Computed values

Q: What does ωB97M-V/SMD//B3LYP-D4 give for the first transition state in the aqueous oxidation of the Si-H bond of SiH(SiH3)(OH)-H (a cluster model of silicon) by HO2⁻ (3 further explicit waters, etchant at 1 mol/L, multistep oxidation; at this point: Si-O forms)?
A: The Si–H(leaving group) Wiberg bond index is 0.88, the net atomic charge of the silicon centre from intrinsic atomic orbitals is 0.86 e, the intrinsic atomic orbital (IAO) charge of the departing hydrogen is -0.19 e and the bond order (Wiberg) of the nascent Si–O bond is 0.18.

Task: estimate the ωB97M-V/SMD//B3LYP-D4 result for the first intermediate in the aqueous cleavage of the Si-H bond of SiH(GeH3)(OH)-H (a cluster model of SiGe) by OH⁻ (3 further explicit waters, etchant at 1 mol/L, associative path; at this point: adduct).
Answer: Si–H(leaving group) Wiberg bond index 0.85, net atomic charge of the silicon centre from intrinsic atomic orbitals 1.12 e and intrinsic atomic orbital (IAO) charge of the departing hydrogen -0.22 e

Q: What does ωB97M-V/SMD//B3LYP-D4 give for the fifth transition state in the aqueous oxidation of the Si-H bond of SiF3-H by H2O2 with F⁻ (3 further explicit waters, etchant at 1 mol/L, its parts already together, multistep oxidation; at this point: H-O forms, Si-H breaks and O-O breaks)?
A: The Si–H(leaving group) Wiberg bond index is 0.57, the net atomic charge of the silicon centre from intrinsic atomic orbitals is 1.80 e and the intrinsic atomic orbital (IAO) charge of the departing hydrogen is -0.22 e.

Task: estimate the ωB97M-V/SMD//B3LYP-D4 result for the second transition state in the aqueous cleavage of the Si-H bond of Si(OSiH3)(SiH3)2-H (a cluster model of silicon's native oxide) by F⁻ with NH4⁺ (3 further explicit waters, etchant at 1 mol/L, its parts already together, associative path; at this point: Si-H breaks and H transfer).
Answer: Si–H(leaving group) Wiberg bond index 0.22, net atomic charge of the silicon centre from intrinsic atomic orbitals 1.01 e and intrinsic atomic orbital (IAO) charge of the departing hydrogen -0.27 e

Q: What does ωB97M-V/SMD//B3LYP-D4 give for the transition state in the aqueous cleavage of the Si-H bond of SiH2(GeH3)-H (a cluster model of SiGe) by acid hydrolysis with H3O⁺ (3 further explicit waters, etchant at 1 mol/L, direct path with no adduct; at this point: Si-O forms, Si-H breaks and 3 H transfers)?
A: The Si–H(leaving group) Wiberg bond index is 0.41, the net atomic charge of the silicon centre from intrinsic atomic orbitals is 0.63 e, the intrinsic atomic orbital (IAO) charge of the departing hydrogen is -0.19 e and the bond order (Wiberg) of the nascent Si–O bond is 0.33.

Task: estimate the ωB97M-V/SMD//B3LYP-D4 result for the first transition state in the aqueous cleavage of the Si-H bond of SiH2(GeH3)-H (a cluster model of SiGe) by HF2⁻ with NH4⁺ (3 further explicit waters, etchant at 1 mol/L, its parts already together, associative path; at this point: Si-F forms and 2 H transfers).
Answer: Si–H(leaving group) Wiberg bond index 0.93, net atomic charge of the silicon centre from intrinsic atomic orbitals 0.59 e, intrinsic atomic orbital (IAO) charge of the departing hydrogen -0.16 e and bond order (Wiberg) of the nascent Si–F bond 0.18

Task: estimate the ωB97M-V/SMD//B3LYP-D4 result for the second transition state in the aqueous oxidation of the Si-H bond of SiF3-H by H2O2 with HF (3 further explicit waters, etchant at 1 mol/L, its parts already together, multistep oxidation; at this point: H-O forms, Si-H breaks and O-O breaks).
Answer: Si–H(leaving group) Wiberg bond index 0.56, net atomic charge of the silicon centre from intrinsic atomic orbitals 1.87 e and intrinsic atomic orbital (IAO) charge of the departing hydrogen -0.17 e

Q: What does ωB97M-V/SMD//B3LYP-D4 give for the first intermediate in the aqueous oxidation of the Si-H bond of SiF3-H by H2O2 with NH3 (3 further explicit waters, etchant at 1 mol/L, its parts already together, multistep oxidation; at this point: adduct)?
A: The Si–H(leaving group) Wiberg bond index is 0.83, the net atomic charge of the silicon centre from intrinsic atomic orbitals is 1.75 e, the intrinsic atomic orbital (IAO) charge of the departing hydrogen is -0.25 e and the Wiberg bond index of the newly formed Si–O bond is 0.63.